Task: estimate the r²SCAN+rVV10 result for C₁₀H₁₀Na₂O₈S₂ (space group #14).
Answer: elastic constant C11 22.5 GPa, elastic constant C12 11.0 GPa, elastic constant C13 3.4 GPa, elastic constant C22 39.7 GPa, elastic constant C23 11.2 GPa and elastic constant C33 24.8 GPa

Q: What does r²SCAN give for Sr3PtIn3Ge2 (space group P-62m)?
A: The elastic constant C11 is 93.9 GPa, the elastic constant C12 is 28.4 GPa, the elastic constant C13 is 41.1 GPa, the elastic constant C33 is 104 GPa and the elastic constant C44 is 49.2 GPa.